First-principles data

Q: What does PET-MAD-S 1.6+D3(BJ) (machine-learned potential) give for ScGaAlN3 (Imm2) (under biaxial strain of +2% in the (001) plane, other dimensions fixed)?
A: The strain energy is 13.73 meV atom⁻¹ and the mean in-plane stress (negative in compression) is 10.93 GPa.

Q: What does SevenNet-l3i5+D3(BJ) (machine-learned potential) give for a sheet of ZrNBr (+2% biaxial strain in its plane)?
A: The strain energy is 9.105 meV atom⁻¹ and the average in-plane stress σ2D (+ tensile, − compressive) is 2.848 N/m.

Task: estimate the DFT-r2SCAN result for Na2MoO4 (Fd-3m) (+2% biaxial strain in the (001) plane, other dimensions held).
Answer: strain energy 4.442 meV atom⁻¹ and mean in-plane stress (negative in compression) 2.500 GPa

Task: estimate the DFT-PBE result for LaCu2InO4 (C2/m) (under biaxial strain of +2% in the (001) plane, other dimensions fixed).
Answer: strain energy 10.03 meV atom⁻¹ and mean in-plane stress (negative in compression) 4.676 GPa

Q: What does SevenNet-0+D3(BJ) (machine-learned potential) give for Hf2ZrTiO8 (Pm) (+4.5% biaxial strain in the (010) plane, other dimensions held)?
A: The strain energy is 44.97 meV atom⁻¹ and the mean in-plane stress (negative in compression) is 12.50 GPa.

Task: estimate the PET-OMat-S (machine-learned potential) result for Hg4TeSe3 (P-43m) (+3% biaxial strain in the (001) plane, other dimensions held).
Answer: strain energy 13.78 meV atom⁻¹ and mean in-plane stress (negative in compression) 2.133 GPa

Task: estimate the DFT-PBE result for ScNbN2O (Cmmm) (+1% strain applied along the [010] axis).
Answer: strain energy 0.766 meV atom⁻¹ and applied uniaxial stress (σ > 0 for tension) 1.565 GPa

Q: What does PET-OMat-S+D3(BJ) (machine-learned potential) give for ordered In1.5Ga0.5O3 (R3) (under biaxial strain of +3% in the (0001) plane, other dimensions fixed)?
A: The strain energy is 27.14 meV atom⁻¹ and the mean in-plane stress (negative in compression) is 11.11 GPa.

Q: What does MACE-MPA-0+D3(BJ) (machine-learned potential) give for LiScTe4 (P2_1/c) (+2.25% [010]/[001] shear strain)?
A: The strain energy is 0.656 meV atom⁻¹ and the τ_shear is 0.341 GPa.

Q: What does DFT-r2SCAN give for a 2D sheet of MoS2 (biaxial strain ε∥ = +1.6%)?
A: The strain energy is 7.476 meV atom⁻¹ and the average in-plane stress σ2D (+ tensile, − compressive) is 2.661 N/m.

Task: estimate the PET-OMat-S (machine-learned potential) result for BaSr2Ti3O9 (P4/mmm) (+1.5% strain applied along the [110] axis).
Answer: strain energy 2.284 meV atom⁻¹ and applied uniaxial stress (σ > 0 for tension) 3.880 GPa

Task: estimate the EAM (force field) result for FePtNi6 (P4/mmm) ((110)-plane biaxial strain: -0.5%).
Answer: strain energy 0.559 meV atom⁻¹ and mean in-plane stress (negative in compression) -1.621 GPa

Q: What does SevenNet-0 (machine-learned potential) give for a sheet of In4TeSeS2 (+1% uniaxial strain in its plane, at right angles to a shortest lattice vector)?
A: The strain energy is 0.399 meV atom⁻¹ and the uniaxial stress (tension positive) is 0.358 N/m.

Q: What does PET-OMat-S (machine-learned potential) give for TiMoCSi (R3m) (+3.6% [11-20]/[1-100] shear strain)?
A: The strain energy is 3.102 meV atom⁻¹ and the τ_shear is 2.125 GPa.

Q: What does Stillinger-Weber (force field) give for ordered Cd0.75Zn0.25Te0.5Se0.5 (Amm2) (-2.4% strain applied along the [001] axis)?
A: The strain energy is 2.802 meV atom⁻¹ and the applied uniaxial stress (σ > 0 for tension) is -1.254 GPa.

Task: estimate the SevenNet-0 (machine-learned potential) result for MnAl2O4 spinel (under biaxial strain of -2.4% in the (001) plane, other dimensions fixed).
Answer: strain energy 15.74 meV atom⁻¹ and mean in-plane stress (negative in compression) -10.85 GPa

Task: estimate the rigid-ion Morse (force field) result for Ba2SnTiO6 (P4/mmm) (+3% [100]/[001] shear strain).
Answer: strain energy 4.209 meV atom⁻¹ and τ_shear 3.351 GPa

Q: What does PET-OMat-S (machine-learned potential) give for TaNbC (P-3m1) ((11-20)-plane biaxial strain: -0.75%)?
A: The strain energy is 2.233 meV atom⁻¹ and the mean in-plane stress (negative in compression) is -3.500 GPa.

Task: estimate the MACE-MPA-0 (machine-learned potential) result for ordered In0.375Ga0.625N (Pm) ((001)-plane biaxial strain: +1%).
Answer: strain energy 2.122 meV atom⁻¹ and mean in-plane stress (negative in compression) 2.556 GPa

Task: estimate the PET-MAD-S 1.6 (machine-learned potential) result for ordered In0.5Al0.5As0.5Sb0.5 (Pm) (+2.25% strain along the [100] axis, no transverse cell relaxation).
Answer: strain energy 4.006 meV atom⁻¹ and applied uniaxial stress (σ > 0 for tension) 1.964 GPa

Q: What does PET-MAD-S 1.6 (machine-learned potential) give for Pb3CdSe4 (C2/m) (+3% biaxial strain in the (100) plane, other dimensions held)?
A: The strain energy is 15.30 meV atom⁻¹ and the mean in-plane stress (negative in compression) is 2.680 GPa.

Task: estimate the DFT-PBEsol result for Li5AgCl6 (P-3m1) (-4.5% uniaxial strain along [1-100]).
Answer: strain energy 5.632 meV atom⁻¹ and applied uniaxial stress (σ > 0 for tension) -2.375 GPa

Task: estimate the PET-MAD-S 1.6 (machine-learned potential) result for Nb5C2N3 (R-3m) ((10-10)-plane biaxial strain: -1%).
Answer: strain energy 2.074 meV atom⁻¹ and mean in-plane stress (negative in compression) -3.125 GPa

Q: What does DFT-PBEsol give for CuGaPCl (R3m) (+4.5% strain applied along the [0001] axis)?
A: The strain energy is 10.90 meV atom⁻¹ and the applied uniaxial stress (σ > 0 for tension) is 3.950 GPa.